First-principles data

| Crystal | System | Functional | Remark | d_avg of the bonds involved in the stretching mode [Å] |
|---|---|---|---|---|
| (110)-oriented silicon with hydrogen surface termination outside the reaction site | band of the Si-H stretch of SiH bonded to three Si (3 modes per cell) at the reacting site after the step SiHCl3(g) → SiHCl2* + Cl* (at two bonded surface atoms (bare Si and bare Si)), cell area 1.3 nm² | PBEsol | the product may have lower forms | 1.504 |
| amorphous SiO2 with 4.1 OH/nm² | band of the antisymmetric Si-O stretch of O bonded to two Si (one mode per cell) at the reacting site after the step O-H* + SiMe3(OEt) → O-SiMe3* + EtOH, cell area 1.5 nm² | PBEsol | one small patch, and a learned potential made the glass; the product may have lower forms | 1.648 |